DFT results

Calculations on ZnNi2AsO6 [P1, triclinic] with DFT-HSE06 yield an ion-clamped dielectric constant of 5.31, a refractive index (RI) of 2.30, a birefringence of 0.324, a reflectance in the transparent region below the gap of 0.156 and a high-frequency polarizability α_∞ of 13.6 Å³ per formula unit.
With DFT-r2SCAN, we obtain for niobia (Nb2O5) [P212121, orthorhombic] (remark: signs depend on the cell's orientation) a piezoelectric coefficient d14 of 15.8 pC/N, a piezoelectric coefficient d25 of 18.5 pC/N and a piezoelectric coefficient d36 of 29.5 pC/N.